Within HSE06@PBE, Mo4SeTe7 (Pm) (under biaxial strain of -2.4% in the (001) plane) is found to have a theoretical bandgap of 1.05 eV.
KTlCl2 (P-3m1) was studied in PBE, where its theoretical bandgap equals 3.70 eV.
PbHgSe2 (P-6m2) (with the lattice vectors of PbCdSe2) was studied in PBE+D3(BJ), where its theoretical bandgap equals 0.00 eV.
TaRuAlCo (Pmmm) (with the lattice vectors of TaRuIrCo) was studied in LDA, where its theoretical bandgap equals 0.00 eV.
BaHI (P4/nmm) ([100], [001] shear strain component = +3.38%) was studied in LDA, where its theoretical bandgap equals 2.20 eV.
IrHf2NbO8 (Cmm2) was studied in LDA, where its theoretical bandgap equals 0.33 eV.
Within r2SCAN, WNbS2Te2 (P3m1) (under uniaxial strain of -3% in the [11-20] direction) is found to have a theoretical bandgap of 0.00 eV.
Li2TaNbO6 (R-3) was studied in HSE06@PBE, where its theoretical bandgap equals 4.72 eV.
Within PBEsol, TaNb2C3 (P-6m2) (under biaxial strain of +2.4% in the (0001) plane) is found to have a theoretical bandgap of 0.00 eV.
Within PBEsol, Mo3Si3C5 (Cm) (with the lattice vectors of Nb3Si3C5) is found to have a theoretical bandgap of 0.00 eV.
Within HSE06@PBE, wurtzite ZnS (under uniaxial strain of +2.25% in the [0001] direction) is found to have a theoretical bandgap of 3.30 eV. As measured, unstrained ZnS (2H, P63mc) has a band gap of 3.91 eV (2 K, gap at Gamma).
Cr2AgTe4 (Fd-3m) (under biaxial strain of -0.5% in the (001) plane) was studied in vdW-DF-cx, where its theoretical bandgap equals 0.00 eV.
Be3CdO4 (Pm) was studied in HSE06@PBE, where its theoretical bandgap equals 3.39 eV.
Within PBEsol, Sc2RuFeO6 (Pmm2) is found to have a theoretical bandgap of 0.00 eV.
Within PBEsol, BiScO3 (R3c) is found to have a theoretical bandgap of 3.05 eV.
Within revPBE, BaCaCd2O4 (P4/mmm) is found to have a theoretical bandgap of 0.00 eV.